{"compound": "methylated amorphous SiO2 as a model for SiOCH, with 2.8 Si–CH3 nm⁻² and 1.4 OH nm⁻²", "system": "(dimethylamino)dimethyl(3,3,3-trifluoropropyl)silane adsorbed, 1.45 nm² cell, gas at 10 Pa", "method": "transition-state theory on rev-vdW-DF2//r2SCAN+rVV10", "remark": "not checked against measurements; one patch of a glass that a learned potential made; the slab may have a lower form", "log10 of the equilibrium fractional coverage by the intact molecule, ignoring reactions (250 °C)": -7.1}